Computed values

At the r²SCAN level, a neutral Ga-on-Ca antisite defect in CaPtPdGa2 in P4/nmm (periodic cell with 30 atoms) shows a mean outward shift of the defect site's first shell of neighbours of -0.010 Å and a largest shift of a host atom of 0.255 Å.

According to r²SCAN+rVV10, In3Te4 in R-3m has a lattice constant a of 4.285 Å and a lattice constant c of 40.83 Å. Experiment gives it a = 4.27, c = 40.9 Å (hR7).

According to r²SCAN, N-site O (site 4 of 5) in Hf8CN5 in P1 (substitution level 1/10) has a lattice constant a of 4.538 Å, a lattice constant b of 5.578 Å, a lattice constant c of 8.495 Å, a mean distance from the doped site to its 6 nearest neighbours of 2.325 Å and a change in volume per atom of 0.058 %.

At the LDA level, an ultrathin sheet of ordered Hf0.4Zr0.6Se2 in C2/m (1-layer slab) shows an electron affinity of 5.37 eV.